Computed values

monolayer Bi2Te3 stacked on monolayer PtSTe by r2SCAN+rVV10 with HSE06 band edges (remark: unreliable, as it has next to no gap; this method failed a lab check: barrier for holes) => valence band offset (PtSTe relative to Bi2Te3) 0.565 eV
monolayer MgBr2 stacked on monolayer SnS by r2SCAN+rVV10 with HSE06 band edges (remark: this method failed a lab check: barrier for holes) => valence band offset (SnS relative to MgBr2) 2.99 eV
BN on MgAl2Se4 by r2SCAN+rVV10 with HSE06 band edges (remark: this method failed a lab check: barrier for holes) => valence band offset (MgAl2Se4 relative to BN) 1.37 eV
monolayer SnSb2Te4 stacked on monolayer SnSe2 by r2SCAN+rVV10 with HSE06 band edges (remark: unreliable, as it has next to no gap; this method failed a lab check: barrier for holes) => valence band offset (SnSe2 relative to SnSb2Te4) -1.33 eV
monolayer BiBrTe stacked on monolayer GaS by r2SCAN+rVV10 with HSE06 band edges (remark: this method failed a lab check: barrier for holes) => valence band offset (GaS relative to BiBrTe) -0.903 eV
monolayer BiClTe stacked on monolayer BiOBr by r2SCAN+rVV10 with HSE06 band edges (remark: this method failed a lab check: barrier for holes) => valence band offset (BiOBr relative to BiClTe) -1.96 eV
monolayer MoTeS stacked on monolayer Bi2Te2S by r2SCAN+rVV10 with HSE06 band edges (remark: this method failed a lab check: barrier for holes) => valence band offset (Bi2Te2S relative to MoTeS) 0.537 eV
Mo0.75W0.25Se2 on GaS by r2SCAN+rVV10 with HSE06 band edges (remark: this method failed a lab check: barrier for holes) => valence band offset (GaS relative to Mo0.75W0.25Se2) -1.29 eV